Calculated properties

Compound & Case & Method & Remark & ⁹³Nb NQCC [MHz] & Nuclear quadrupole coupling asymmetry η \\
\hline
m-hafnium(IV) oxide & fluorine–niobium defect pair (F_i–Nb_Hf), charge -1, spin 1/2, about C1 symmetry, nucleus: Nb with 7 O at 2.02 to 2.35 Å and 1 F at 2.50 Å, part of the defect and with the most spin & HSE & not checked against measurements & 81.1 & 0.67 \\